DFT results

| Formula | Space group | Case | Method | Result |
|---|---|---|---|---|
| CsSn2(AsO4)3 | R-3c | - | r2SCAN | in-plane (ab) electron effective mass 0.36 mₑ; electron effective mass m_e* along the c direction 0.34 mₑ |
| AcCrPoO6 | P-31c | - | r2SCAN | n(Po 6p) per atom summed over filled states 1.3; occupied Po 6p band center relative to the valence band maximum -5.76 eV; n(O 2p) per atom summed over filled states 4.8; occupied O 2p band center relative to the valence band maximum -3.24 eV |
| Ba2NiBiN | P4/mmm | - | r2SCAN+rVV10 | mean Ba Bader volume 26.6 Å3; mean Ni Bader volume 19.8 Å3; mean Bi Bader volume 41.9 Å3; mean N Bader volume 16.0 Å3 |
| SrAgAu | Pnma | - | r2SCAN | mean Sr Bader volume 19.5 Å3; mean Ag Bader volume 24.6 Å3; mean Au Bader volume 30.5 Å3 |
| ordered Cd0.5Zn0.5Te0.5Se0.5 | I212121 | - | GW (G₀W₀@r2SCAN) | calculated bandgap 1.9 eV |
| C18H16N2PtS2 | Cc | - | r2SCAN+SOC | valence-band spin splitting Δ_v 17 meV; energy separation of the spin-split conduction bands 5 meV; coefficient α of the linear-in-k spin splitting in the conduction band 0.09 eV Å |
| Ca13Sc6F43 | R3 | - | r2SCAN | volume per atom 12 Å³/atom |
| Tl2BaUCl8 | Pmmm | - | r2SCAN+rVV10 | minimum uranium–chlorine bond distance d_min 2.70 Å; minimum barium–chlorine bond distance d_min 3.09 Å; minimum thallium–chlorine bond distance d_min 3.10 Å |
| V2Ru3 | I4/mmm | - | r2SCAN | small-sphere absorption in water over the 400–700 nm range 6.2 μm²/μm³; small-sphere absorption in water over the 700–1350 nm range 2.4 μm²/μm³ |
| Mg2WO5 | Cmcm | - | GW (G₀W₀@r2SCAN) | calculated lowest direct bandgap 5.02 eV; Z factor at the valence band edge 0.75; Z_CBM 0.79; calculated SOC-corrected band gap 4.62 eV; calculated SOC-corrected minimum direct gap 4.98 eV |
| CsK2RhO4 | I-42m | - | r2SCAN | E(VB) − E(VB−1) 0.12 eV |
| Ra3NpO6 | C2/m | - | r2SCAN+U | minimum neptunium–oxygen bond distance d_min 2.07 Å; minimum radium–oxygen bond distance d_min 2.68 Å |
| NbMnGe | Pnma | - | r2SCAN | C44 111 GPa; C55 84.8 GPa; C66 148 GPa |
| Nb3Mo5 | Im-3m | - | r2SCAN | Fermi-level density of states 0.48 per eV per atom |
| BiMg2ScO6 | R3 | - | r2SCAN | ΔE_f -2.5 eV/atom |
| Ba3Sn5 | Cmcm | 119Sn Mössbauer spectrum | r2SCAN | average Mössbauer isomer shift (IS) referenced to CaSnO3 or SnO2 2.25 mm/s |